{"formula": "Pt4Tl2Bi3I3", "case": "sheet", "xc": "HSE06@PBE", "theoretical band gap [eV]": 1.8}
{"formula": "Sc2InAl2N5", "sg": "I4/mmm", "case": "+2% uniaxial strain along [001]", "xc": "DFT (PBEsol)", "theoretical band gap [eV]": 0.7}
{"formula": "Ge₃Hf₃N₈", "sg": "P-6", "case": "-1% equibiaxial strain in (0001)", "xc": "DFT (PBE)", "theoretical band gap [eV]": 1.5}
{"formula": "indium gallium oxide (InGaO₃)", "sg": "Cm", "case": "uniaxially strained by +1.5% along [010]", "xc": "HSE06@PBE", "theoretical band gap [eV]": 2.7, "expt.": "unstrained InGaO3 (β-Ga2O3 type, C2/m): band gap 3.3 eV (approximate)"}